| formula | symmetry | functional | result |
|---|---|---|---|
| CeIBr2 | Cmcm | r²SCAN+U | V/N 34.9 A^3/atom |
| Li2CaBeN2 | R-3m | HSE06 | theoretical smallest valence-to-conduction band separation at the same k-point 3.71 eV |